Simulation summary

r2SCAN gives CoCuSn6 (space group R-3) a calculated band gap of 0.00 eV.
HSE06 predicts that the (0 1 0) surface of TiRb2F5 (space group Immm) (12.6 Å film) (remark: doubtful) has a calculated band gap of 1.15 eV.
HSE06 predicts that InAgSbS4 (space group Imma) has a calculated band gap of 0.00 eV.
MS2 predicts that Al3Ti2 (space group Fmmm) has a calculated band gap of 0.00 eV.
r2SCAN+D3(BJ) predicts that GeTiTe3 (space group R-3) has a calculated band gap of 0.00 eV.
HSE06 predicts that the (1 1 0) surface of InZnLaMg (space group F-43m) (5.1 Å film) has a calculated band gap of 0.00 eV.
WC gives RhSr2 (space group Fm-3m) a calculated band gap of 0.00 eV.
HISS predicts that the (0 0 1) surface of Fe4ScSi2 (space group P42/mnm) (3.7 Å film) (remark: doubtful) has a calculated band gap of 0.32 eV.